First-principles data

EV93 predicts that a (100) slab of BaMgS$_{2}$ (Pnma) (14.3 Å thick film) has an ionization energy of 4.69 eV.

LDA gives a (001) slab of AuInTe$_{2}$ (I-42m) (20.7 Å thick film) (remark: doubtful: it includes the strain energy of another functional's geometry) a surface energy of 0.12 J/m².

HSE06 predicts that neutral Sr$_{\mathrm{i}}$ in SrCaAg$_{2}$ (Pmma) (calculated in a cell of 32 atoms) has a density of states within about 0.4 eV of the Fermi level of 0.494 states/eV per atom.

HSE06 gives a (11-20) slab of SnGe$_{4}$Se$_{4}$Te (R3m) (6.0 Å thick film) an ionization energy of 5.23 eV.

PET-OMat-S (machine-learned potential) predicts that a (11-20) slab of TaW$_{3}$N$_{4}$ (P-6m2) (5.7 Å thick film) has a surface energy of 1.77 J/m².

r2SCAN gives neutral In$_{\mathrm{Pd}}$ (next to 6 In and 3 U) in UPdIn (P31m) (27-atom supercell, elemental reference states) (remark: doubtful: it includes the strain energy of another functional's geometry) a formation energy of 1.28 eV.

r2SCAN+SOC gives neutral Si$_{\mathrm{Ga}}$ in Y$_{2}$GaSi$_{2}$ (P4/mbm) (calculated in a cell of 30 atoms) a density of states within about 0.4 eV of the Fermi level of 0.348 states/eV per atom.

PBEsol predicts that Pd$_{4}$CuAl$_{3}$ (P4/mmm) (remark: without LO-TO splitting) has a highest zone-center phonon of 319 cm⁻¹.

LDA (VWN) predicts that MgGdAg (P-62m) (remark: not the ground state) has a magnetic moment of 2.42 μB per atom.

HSE06 gives a (11-20) slab of zinc metasilicate ilmenite (9.5 Å thick film) an ionization energy of 8.23 eV.

HSE06 predicts that Ni$_{\mathrm{Fe}}$ in Fe$_{2}$TiO$_{5}$ (ferric titanate) (C2/c) (1/8 substitution) has a lattice constant a of 10.05 Å, a lattice constant b of 5.014 Å, a lattice constant c of 7.067 Å, a mean distance from the doped site to its 6 nearest neighbours of 2.068 Å and a change in volume per atom of -0.302 %.

vdW-DF2 gives neutral V$_{\mathrm{Ta}}$ (next to 4 As and 2 P) in Ta$_{3}$Nb$_{3}$AsP$_{5}$ (P1) (48-atom supercell, elemental reference states) (remark: doubtful: it includes the strain energy of another functional's geometry) a formation energy of 1.80 eV.